DFT results

| Compound | Space group | Method | Remark | Result |
|---|---|---|---|---|
| Ti<sub>5</sub>Cr<sub>3</sub>C<sub>2</sub>N<sub>2</sub> | C2 | r²SCAN | doubtful | density 5.062 g/cm³; mean distance to the nearest neighbour 2.010 Å; lattice constant a 5.810 Å; lattice constant b 8.680 Å; lattice constant c 5.822 Å; β of the conventional cell 91.44 ° |
| Zn<sub>2</sub>SSe | P-4m2 | GGA-PBEsol | - | density 4.829 g/cm³; mean distance to the nearest neighbour 2.361 Å; lattice constant a 3.889 Å; lattice constant c 5.498 Å; shortest distance from Zn to another atom 2.339 Å |
| Cu<sub>3</sub>Al<sub>5</sub> | C2/m | r²SCAN | - | density 4.846 g/cm³; mean distance to the nearest neighbour 2.570 Å; lattice constant a 11.34 Å; lattice constant b 2.769 Å; lattice constant c 8.761 Å; β of the conventional cell 125.8 ° |
| SeBr<sub>3</sub> | Cm | HSE06+D3 | - | density 3.875 g/cm³; mean distance to the nearest neighbour 2.457 Å; lattice constant a 6.872 Å; lattice constant b 11.70 Å; lattice constant c 7.314 Å; β of the conventional cell 111.7 ° |
| PbSrBiSbO<sub>6</sub> | F-43m | HSE | - | density 7.881 g/cm³; mean distance to the nearest neighbour 2.208 Å; lattice constant a 8.472 Å; mean distance from the Pb site to its 12 nearest neighbours 2.999 Å |
| SnPtS<sub>4</sub> | Imma | r²SCAN | - | density 5.501 g/cm³; mean distance to the nearest neighbour 2.426 Å; lattice constant a 7.146 Å; lattice constant b 7.352 Å; lattice constant c 10.16 Å; mean distance from the S site to its 3 nearest neighbours 2.484 Å |
| Ta<sub>2</sub>Ag<sub>2</sub>C | R-3m | r²SCAN | - | density 12.67 g/cm³; mean distance to the nearest neighbour 2.455 Å; lattice constant a 3.069 Å; lattice constant c 28.41 Å; mean distance from the Ag site to its 13 nearest neighbours 3.040 Å |
| CsRbPdGe2 | P-6m2 | GGA-PBEsol | - | density 3.605 g/cm³; mean distance to the nearest neighbour 2.780 Å; lattice constant a 6.028 Å; lattice constant c 6.881 Å; mean distance from the Ge site to its first shell of neighbours 2.218 Å |